HSE06 hybrid DFT gives the zinc interstitial (Zn_i) in c-Si (charge +1, spin 1/2, about Td symmetry, nucleus: Si with 4 Si at 2.35 to 2.36 Å, 4.83 Å from the atom with the most spin, mean of 4 alike) (remark: probably depends on the cell's size; the isotropic part lacks core polarization) an isotropic part of the ²⁹Si hyperfine tensor of -65.7 MHz and a ²⁹Si dipolar hyperfine coupling T (A∥ = a_iso + 2T) of -5.04 MHz.
DD-PBE0 on HSE06 geometries predicts that a substitutional copper impurity at the silicon site (Cu_Si) in 4H-SiC in P6_3mc (4H polytype, charge +1, spin 1, on the hexagonal site of Si, about C1 symmetry, nucleus: Si with 4 C at 1.88 to 1.89 Å, 1.88 Å from the atom with the most spin) (remark: the isotropic part lacks core polarization) has an isotropic part of the ²⁹Si hyperfine tensor of 9.00 MHz and a ²⁹Si dipolar hyperfine coupling T (A∥ = a_iso + 2T) of -0.32 MHz.